{"compound": "(101) surface of α-cristobalite SiO2 with a single-silanol density of 4.9 nm⁻²", "system": "C atom (in C7H9O3Ru; bonded to 2 H and 2 C) of the adsorbed product of the step O-Ru(EtCp)* + O3 → O-Ru(EtCpO3)* (earlier: Ru(EtCp)(dmpd) binds at O-H and loses dmpd as Hdmpd; dmpd = 2,4-dimethylpentadienyl), coverage 0.61 per nm²", "method": "HSE06 ΔSCF on r2SCAN+rVV10 geometries", "remark": "its lab check passed, but had no case like this; the product may have lower forms", "binding energy Eb of the carbon 1s level with respect to the vacuum level of the surface without adsorbates (calibrated to one measured line) [eV]": 290.44}